ScCo3B2 in P6/mmm (+0.75% biaxial strain in the (11-20) plane) was studied in PBE, where its average DOS within approximately ±0.2 eV of the Fermi level equals 0.573 states/eV per atom, its E_strain equals 1.614 meV atom⁻¹ and its average in-plane stress (tensile positive) equals 3.246 GPa.
cubic Si₃As₄ in P4̄3m (in the unit cell of Ge₃As₄) was studied in PET-OMat-S (machine-learned potential), where its polycrystalline P-wave velocity equals 4.918 km s⁻¹, its polycrystalline shear wave velocity equals 3.252 km s⁻¹ and its Debye temperature ΘD from the average sound velocity equals 366.4 K.
orthorhombic TaNbCN in Pmm2 (in the unit cell of TaWCN) was studied in PBEsol, where its average DOS within approximately ±0.2 eV of the Fermi level equals 0.479 states/eV per atom and its average Fermi velocity equals 4.095 10⁵ m/s.
Within PBE+D3(BJ), monoclinic SrC₂N₂Se₂ in C2/c (ε_[001] = -3.6%, uniaxial) (remark: doubtful) is found to have a hole effective mass (harmonic mean over directions) of 2.132 m_e.
Within PBEsol, RuNi3Si8 in Cmmm is found to have an average DOS within approximately ±0.4 eV of the Fermi level of 0.238 states/eV per atom.
Within SevenNet-l3i5 (machine-learned potential), monoclinic TaNbO₄ in P2₁/c is found to have a lowest q = 0 optical phonon frequency ν_opt (minus sign if imaginary) of -128.4 cm^-1.
Within HSE06@PBE, cubic Pb₂LaNbO₆ in Fm3̄m (in the unit cell of Ba₂LaNbO₆) is found to have a calculated bandgap energy of 2.87 eV.
Within GFN1-xTB (tight binding), rhombohedral SnSi₄ in R3m (biaxially strained by -2.4% in the (0001) plane) is found to have an atomic volume of 23.0 A^3/atom.
hexagonal Zn₆GaSb in P6̄m2 was studied in PET-OMAD-S (machine-learned potential), where its elastic stiffness coefficient c11 equals 39.52 GPa, its elastic stiffness coefficient c12 equals 97.13 GPa, its elastic stiffness coefficient c13 equals 51.64 GPa, its elastic stiffness coefficient c33 equals 120.6 GPa and its elastic stiffness coefficient c44 equals -10.94 GPa.
rhombohedral Cs₂AgCr₃F₁₂ in R3̄m was studied in PBE+U, where its formation energy from the elements equals -2.91 eV atom⁻¹.
trigonal Ga₂NP in P3̄m1 was studied in r2SCAN+rVV10, where its atomic volume equals 12.9 A^3/atom.
Within PET-MAD-S 1.6 (machine-learned potential), AsGa2AlN4 in Pm is found to have a lowest q = 0 optical phonon frequency ν_opt (minus sign if imaginary) of 120.9 cm^-1.